- hexagonal CNb4P3 in P6_3/mmc, spin-orbit: if heavy: r2SCAN meta-GGA logarithmic moment ω_log of the Eliashberg spectral function at the r2SCAN level, after any spin-orbit correction 27.8 meV, product λ⟨ω²⟩ of EPC constant and mean square phonon frequency in r2SCAN, with any SOC correction 321 meV²